Relaxed structures from a DFT study of Mo on Mg's site in MgZn3Se4 (P-43m)

They can include metastable forms and reference structures, such as a clean host or a free molecule. Learned potentials proposed many of the starting structures, and made any amorphous part.

A periodic cell (Mg5MoSe24Zn18), relaxed in DD-RSH-CAM with forces of up to 0.18 eV/Å left:
48
Lattice="-5.7376 -5.7376 5.7376 -5.7376 5.7376 5.7376 -5.7376 0 -11.4751" pbc="T T T"
Zn -8.596 0.019 -8.613
Se -7.19 1.478 -7.202
Zn -8.595 -2.856 -5.754
Mg -5.734 0.013 -5.741
Zn -8.6 2.882 -5.741
Se -10.018 -4.279 -4.3
Se -7.192 -1.453 -4.285
Se -10.006 1.466 -4.286
Zn -11.468 -2.857 -2.878
Zn -8.597 0.007 -2.876
Zn -2.864 0.003 -2.879
Zn -11.456 2.884 -2.88
Se -7.192 -4.268 -1.473
Se -10.005 -1.454 -1.469
Se -4.278 -1.448 -1.467
Se -12.921 1.478 -1.476
Se -7.189 1.466 -1.464
Se -10.007 4.294 -1.461
Zn -8.598 -2.864 -0.009
Mg -11.469 0.011 -0.016
Mg -5.729 0.011 0.001
Zn -8.597 2.877 -0.008
Se -1.437 -1.431 1.435
Se -10.008 1.466 1.448
Se -7.188 4.293 1.445
Se -10.005 -4.268 1.456
Se -7.192 -1.454 1.453
Se -12.918 -1.449 1.451
Se -4.271 1.477 1.456
Zn -11.469 -2.863 2.864
Zn -5.725 -2.857 2.858
Zn -14.332 0.003 2.86
Zn -8.6 0.007 2.859
Zn -11.466 2.874 2.857
Zn -5.736 2.881 2.861
Se -7.178 -4.279 4.281
Se -10.007 -1.451 4.269
Se -4.266 -1.445 4.265
Se -7.188 1.465 4.268
Mo -5.726 -5.721 5.725
Zn -8.6 -2.856 5.731
Mg -11.464 0.014 5.727
Mg -5.728 0.01 5.728
Zn -8.594 2.882 5.721
Se -7.191 -1.446 7.19
Se -10.004 1.479 7.183
Zn -8.594 0.02 8.591
Se -10.018 -1.433 10.017

A periodic cell (Mg5MoSe24Zn18, net moment 4 μB), relaxed in DD-RSH-CAM:
48
Lattice="-5.7376 -5.7376 5.7376 -5.7376 5.7376 5.7376 -5.7376 0 -11.4751" pbc="T T T"
Se -7.212 1.484 -7.196
Mg -5.759 0.002 -5.759
Zn -8.603 2.929 -5.755
Mo -11.46 -5.713 -5.748
Zn -8.605 -2.904 -5.734
Se -7.209 -1.461 -4.292
Se -10.016 1.51 -4.302
Se -9.929 -4.338 -4.201
Zn -2.933 -0.032 -2.958
Zn -11.452 -2.897 -2.881
Zn -5.739 -2.862 -2.881
Zn -14.25 0.032 -2.95
Zn -8.611 0.025 -2.897
Zn -11.472 2.926 -2.891
Se -10.008 -1.446 -1.486
Se -4.292 -1.447 -1.474
Se -12.9 1.483 -1.482
Se -7.189 1.464 -1.479
Se -7.157 -4.254 -1.425
Se -10.006 4.279 -1.446
Zn -8.6 -2.84 -0.009
Mg -11.457 0.014 -0.015
Mg -5.744 0.005 -0.003
Zn -8.597 2.855 -0.01
Se -10.04 -4.254 1.41
Se -7.189 4.28 1.428
Se -7.189 -1.452 1.475
Se -12.905 -1.445 1.455
Se -1.517 -1.366 1.513
Se -10.007 1.465 1.461
Se -4.298 1.476 1.458
Zn -11.457 -2.859 2.863
Zn -5.743 -2.902 2.866
Zn -14.262 -0.03 2.94
Zn -8.588 0.023 2.881
Zn -2.942 0.036 2.929
Zn -5.722 2.921 2.867
Se -7.266 -4.347 4.191
Se -9.989 -1.459 4.278
Se -4.306 -1.493 4.305
Se -7.178 1.508 4.281
Zn -8.591 -2.906 5.717
Mg -11.436 0.007 5.746
Mg -5.727 0.026 5.727
Zn -8.589 2.93 5.731
Se -7.149 -1.494 7.148
Se -9.978 1.487 7.179
Se -9.935 -1.378 9.931

A periodic cell (Mg5MoSe24Zn18, net moment 2 μB), relaxed in DD-RSH-CAM:
48
Lattice="-5.7376 -5.7376 5.7376 -5.7376 5.7376 5.7376 -5.7376 0 -11.4751" pbc="T T T"
Se -7.176 1.463 -7.196
Zn -8.561 2.898 -5.753
Zn -8.617 -2.893 -5.741
Mg -5.728 0.001 -5.735
Se -10.037 -4.336 -4.307
Se -12.889 -1.463 -4.319
Se -7.211 -1.456 -4.295
Se -10.01 1.517 -4.296
Zn -14.261 0.049 -2.95
Zn -11.461 -2.89 -2.896
Zn -5.741 -2.861 -2.89
Zn -8.61 0.027 -2.893
Zn -2.875 0.003 -2.881
Zn -11.476 2.924 -2.879
Se -15.634 -1.445 -1.563
Se -7.192 -4.262 -1.468
Se -10.007 -1.456 -1.489
Se -4.29 -1.447 -1.477
Se -12.91 1.485 -1.478
Se -7.189 1.469 -1.472
Se -9.997 4.295 -1.461
Zn -8.602 -2.852 -0.009
Mg -11.454 0.011 -0.024
Mg -5.747 -0.002 0
Zn -8.593 2.876 -0.009
Se -7.194 4.302 1.446
Se -10.009 -4.263 1.453
Se -7.196 -1.46 1.476
Se -12.904 -1.439 1.456
Se -1.519 -1.38 1.511
Se -10.003 1.47 1.452
Se -4.292 1.466 1.451
Zn -5.722 2.907 2.846
Zn -11.454 -2.853 2.873
Zn -5.75 -2.894 2.889
Zn -14.324 0.002 2.863
Zn -8.589 0.029 2.879
Zn -2.93 0.046 2.929
Se -7.192 -4.325 4.309
Se -4.302 -1.47 4.299
Se -9.993 -1.446 4.284
Se -7.187 1.518 4.281
Zn -8.596 -2.879 5.74
Mg -11.464 0.018 5.727
Mg -5.726 0.041 5.726
Zn -8.614 2.919 5.745
Mo -5.71 5.616 5.693
Se -10.009 1.484 7.187

A periodic cell (Mg5MoSe24Zn18, net moment 4 μB), relaxed in DD-RSH-CAM with forces of up to 0.13 eV/Å left:
48
Lattice="-5.7376 -5.7376 5.7376 -5.7376 5.7376 5.7376 -5.7376 0 -11.4751" pbc="T T T"
Se -7.199 1.479 -7.198
Mg -5.75 0 -5.754
Zn -8.576 2.923 -5.751
Zn -8.612 -2.903 -5.734
Se -12.877 -1.49 -4.334
Se -7.211 -1.456 -4.294
Se -10.014 1.524 -4.301
Se -9.955 -4.345 -4.233
Zn -14.235 0.047 -2.97
Zn -11.447 -2.9 -2.89
Zn -5.745 -2.862 -2.886
Zn -8.612 0.03 -2.898
Zn -2.919 -0.011 -2.934
Zn -11.469 2.929 -2.874
Se -15.631 -1.407 -1.578
Se -10.007 -1.447 -1.489
Se -4.297 -1.443 -1.483
Se -12.904 1.484 -1.48
Se -7.188 1.466 -1.478
Se -7.163 -4.258 -1.431
Se -9.994 4.289 -1.448
Zn -8.602 -2.845 -0.009
Mg -11.455 0.013 -0.018
Mg -5.746 0.002 -0.002
Zn -8.594 2.861 -0.008
Se -10.038 -4.259 1.417
Se -7.198 4.292 1.434
Se -7.196 -1.45 1.474
Se -12.9 -1.439 1.463
Se -1.546 -1.387 1.543
Se -10.006 1.467 1.46
Se -4.294 1.473 1.455
Zn -5.724 2.921 2.85
Zn -11.452 -2.857 2.87
Zn -5.754 -2.898 2.875
Zn -14.278 -0.011 2.917
Zn -8.587 0.03 2.884
Zn -2.953 0.046 2.946
Se -7.248 -4.342 4.219
Se -9.991 -1.45 4.283
Se -4.313 -1.49 4.31
Se -7.18 1.523 4.283
Zn -8.59 -2.9 5.72
Mg -11.445 0.012 5.744
Mg -5.726 0.038 5.726
Zn -8.611 2.931 5.733
Mo -5.72 5.643 5.716
Se -9.989 1.49 7.185

A periodic cell (Mg5MoSe24Zn18, charge -1, net moment 3 μB), relaxed in DD-RSH-CAM:
48
Lattice="-5.7376 -5.7376 5.7376 -5.7376 5.7376 5.7376 -5.7376 0 -11.4751" pbc="T T T"
Se -7.222 1.552 -7.199
Zn -9.128 -3.383 -6.186
Mg -5.878 -0.023 -5.716
Zn -8.644 2.943 -5.724
Se -12.821 -1.554 -4.384
Se -7.323 -1.555 -4.372
Se -10.013 1.508 -4.277
Se -9.876 -4.348 -4.032
Zn -14.199 -0.051 -2.984
Zn -3.06 -0.096 -2.995
Zn -5.845 -2.807 -2.9
Zn -8.549 -0.026 -2.935
Zn -5.724 2.862 -2.858
Zn -11.478 2.988 -2.945
Zn -11.408 -2.844 -2.805
Se -12.863 1.459 -1.564
Se -7.202 1.459 -1.464
Se -7.176 -4.239 -1.371
Se -4.369 -1.45 -1.441
Se -9.988 -1.392 -1.425
Se -10.052 4.27 -1.385
Mg -11.471 0.061 0.017
Zn -8.63 2.822 0.011
Zn -8.566 -2.768 0.083
Mg -5.811 -0.006 0.083
Se -1.319 -1.267 1.309
Se -10.094 -4.261 1.379
Se -4.306 1.545 1.449
Se -7.214 4.282 1.436
Se -12.915 -1.437 1.477
Se -10.029 1.482 1.518
Se -7.111 -1.527 1.579
Zn -8.543 -0.017 2.821
Zn -2.784 0.097 2.753
Zn -5.748 2.935 2.908
Zn -14.232 -0.096 3.063
Zn -5.245 -3.408 3.421
Se -7.437 -4.336 4.112
Se -4.188 -1.283 4.186
Se -10.037 -1.404 4.264
Se -7.197 1.511 4.284
Mo -5.561 -5.258 5.553
Zn -8.651 -2.854 5.675
Mg -5.682 0.042 5.684
Zn -8.547 3.004 5.722
Mg -11.448 0.046 5.787
Se -9.872 1.46 7.147
Se -10.01 -1.311 10.01

A periodic cell (Mg5MoSe24Zn18, charge +1, net moment 1 μB), relaxed in DD-RSH-CAM with forces of up to 0.13 eV/Å left:
48
Lattice="-5.7376 -5.7376 5.7376 -5.7376 5.7376 5.7376 -5.7376 0 -11.4751" pbc="T T T"
Zn -8.617 0.053 -8.594
Se -7.19 1.469 -7.193
Zn -8.569 -2.85 -5.783
Mg -5.731 0.006 -5.72
Zn -8.582 2.855 -5.702
Se -10.041 -4.304 -4.339
Se -12.936 -1.457 -4.274
Se -7.2 -1.469 -4.288
Se -10.009 1.444 -4.289
Zn -11.487 -2.86 -2.862
Zn -2.886 -0.051 -2.896
Zn -8.595 -0.006 -2.871
Zn -11.42 2.863 -2.868
Zn -5.73 2.856 -2.866
Se -7.204 -4.281 -1.491
Se -10.002 -1.479 -1.478
Se -4.294 -1.458 -1.464
Se -12.912 1.472 -1.485
Se -7.194 1.455 -1.466
Se -10.014 4.293 -1.456
Se -15.765 -1.43 -1.432
Zn -8.6 -2.886 -0.011
Mg -11.451 0 -0.026
Mg -5.751 -0.001 0.004
Mo -0.012 0.003 -0.017
Zn -8.6 2.861 -0.011
Se -12.905 -1.457 1.444
Se -10.006 1.456 1.444
Se -7.183 4.288 1.436
Se -9.993 -4.281 1.473
Se -7.198 -1.48 1.458
Se -4.288 1.473 1.464
Zn -5.699 -2.85 2.833
Zn -8.606 -0.006 2.85
Zn -11.471 2.855 2.844
Zn -14.312 -0.045 2.87
Zn -5.772 2.867 2.854
Se -7.164 -4.287 4.301
Se -10 -1.469 4.267
Se -4.259 -1.453 4.256
Se -7.189 1.444 4.266
Mg -11.467 0.006 5.704
Mg -5.732 -0.007 5.728
Zn -8.613 2.856 5.679
Zn -8.628 -2.847 5.761
Se -10.002 1.469 7.171
Se -7.169 4.302 7.161
Zn -8.577 0.048 8.573

A periodic cell (Mg5MoSe24Zn18, charge +1, net moment 3 μB), relaxed in DD-RSH-CAM with forces of up to 0.17 eV/Å left:
48
Lattice="-5.7376 -5.7376 5.7376 -5.7376 5.7376 5.7376 -5.7376 0 -11.4751" pbc="T T T"
Se -7.179 1.45 -7.185
Zn -8.589 -2.873 -5.779
Mg -5.726 -0.013 -5.718
Zn -8.552 2.853 -5.707
Se -10.081 -4.346 -4.352
Se -7.218 -1.48 -4.288
Se -10.016 1.482 -4.294
Zn -14.252 0.065 -2.955
Zn -11.5 -2.873 -2.872
Zn -8.606 0.002 -2.879
Zn -2.883 -0.034 -2.88
Zn -11.44 2.906 -2.886
Zn -5.726 2.861 -2.863
Se -7.211 -4.279 -1.494
Se -15.62 -1.451 -1.546
Se -10.008 -1.487 -1.491
Se -4.296 -1.459 -1.472
Se -12.901 1.49 -1.494
Se -7.193 1.453 -1.468
Se -10.003 4.29 -1.463
Zn -8.602 -2.882 -0.01
Mg -11.449 0.001 -0.032
Mg -5.754 -0.014 0.006
Zn -8.594 2.865 -0.009
Se -12.902 -1.452 1.448
Se -10 1.456 1.445
Se -7.188 4.3 1.448
Se -9.996 -4.281 1.472
Se -7.195 -1.493 1.479
Se -1.509 -1.354 1.476
Se -4.308 1.471 1.463
Zn -11.472 2.855 2.842
Zn -5.761 2.881 2.849
Zn -5.717 -2.883 2.87
Zn -14.322 -0.038 2.86
Zn -8.595 0.004 2.861
Zn -2.935 0.069 2.927
Se -9.998 -1.46 4.272
Se -4.286 -1.471 4.282
Se -7.187 1.485 4.281
Se -7.177 -4.326 4.368
Mg -11.471 0.012 5.707
Mg -5.726 0.011 5.722
Zn -8.621 2.885 5.701
Mo -5.708 5.62 5.68
Zn -8.64 -2.846 5.774
Se -7.165 -1.463 7.163
Se -10.004 1.474 7.179

A periodic cell (Mg5MoSe24Zn18, charge +1, net moment 3 μB), relaxed in HSE06:
48
Lattice="-5.7376 -5.7376 5.7376 -5.7376 5.7376 5.7376 -5.7376 0 -11.4751" pbc="T T T"
Se -7.246 1.482 -7.197
Zn -8.566 -2.878 -5.761
Mo -11.475 -5.574 -5.727
Mg -11.475 -0.025 -5.735
Mg -5.774 -0.007 -5.745
Zn -8.609 2.885 -5.684
Se -12.948 -1.501 -4.259
Se -7.214 -1.493 -4.268
Se -10.009 1.457 -4.279
Se -9.918 -4.338 -4.197
Zn -2.966 -0.076 -2.966
Zn -14.315 0.022 -2.873
Zn -8.605 -0.013 -2.871
Zn -5.735 2.846 -2.861
Zn -11.423 2.889 -2.89
Zn -11.485 -2.884 -2.839
Se -9.999 -1.489 -1.478
Se -4.299 -1.464 -1.463
Se -12.908 1.485 -1.5
Se -7.212 1.451 -1.471
Se -7.165 -4.272 -1.428
Se -15.813 -1.379 -1.38
Se -10.011 4.266 -1.445
Zn -8.604 -2.88 0.002
Mg -11.452 -0.001 -0.015
Mg -5.761 -0.001 0.021
Zn -8.605 2.839 0.001
Se -10.043 -4.273 1.432
Se -1.405 -1.386 1.387
Se -7.2 4.265 1.448
Se -12.912 -1.466 1.468
Se -7.21 -1.491 1.485
Se -9.999 1.45 1.475
Se -4.302 1.484 1.503
Zn -5.724 -2.888 2.845
Zn -8.605 -0.014 2.874
Zn -2.896 0.021 2.879
Zn -11.473 2.847 2.864
Zn -5.787 2.889 2.892
Zn -14.242 -0.076 2.971
Se -7.286 -4.345 4.205
Se -9.996 -1.493 4.273
Se -4.265 -1.501 4.264
Se -7.2 1.455 4.282
Mg -11.436 -0.009 5.75
Zn -8.604 2.882 5.685
Zn -8.642 -2.881 5.762
Se -9.963 1.48 7.201

A periodic cell (Mg5MoSe24Zn18, charge +1, net moment 3 μB), relaxed in DD-RSH-CAM:
48
Lattice="-5.7376 -5.7376 5.7376 -5.7376 5.7376 5.7376 -5.7376 0 -11.4751" pbc="T T T"
Se -7.244 1.472 -7.197
Zn -8.567 -2.882 -5.76
Mg -5.781 -0.007 -5.75
Zn -8.61 2.883 -5.689
Se -7.21 -1.486 -4.278
Se -10.02 1.447 -4.292
Se -9.915 -4.347 -4.193
Zn -2.978 -0.082 -2.982
Zn -14.315 0.017 -2.88
Zn -8.607 -0.011 -2.875
Zn -5.738 2.848 -2.866
Zn -11.424 2.887 -2.892
Zn -11.483 -2.886 -2.841
Se -10.008 -1.479 -1.477
Se -4.31 -1.458 -1.458
Se -7.205 1.445 -1.468
Se -12.903 1.475 -1.497
Se -7.16 -4.277 -1.422
Se -15.819 -1.375 -1.379
Se -10.023 4.272 -1.437
Zn -8.608 -2.878 -0.004
Mg -11.453 0.001 -0.019
Mg -5.762 0.001 0.015
Zn -8.607 2.838 -0.002
Se -10.057 -4.276 1.417
Se -1.397 -1.38 1.38
Se -7.192 4.271 1.435
Se -12.906 -1.458 1.453
Se -7.208 -1.48 1.47
Se -10.008 1.446 1.465
Se -4.311 1.477 1.491
Zn -5.729 -2.883 2.833
Zn -8.607 -0.01 2.871
Zn -2.901 0.017 2.875
Zn -11.477 2.847 2.861
Zn -5.787 2.889 2.889
Zn -14.238 -0.083 2.976
Se -7.302 -4.342 4.183
Se -10.008 -1.483 4.273
Se -4.274 -1.499 4.269
Se -7.193 1.448 4.286
Mo -5.744 -5.562 5.737
Mg -11.437 -0.005 5.747
Mg -5.739 -0.028 5.736
Zn -8.603 2.884 5.683
Zn -8.648 -2.879 5.753
Se -7.203 -1.499 7.203
Se -9.97 1.474 7.19
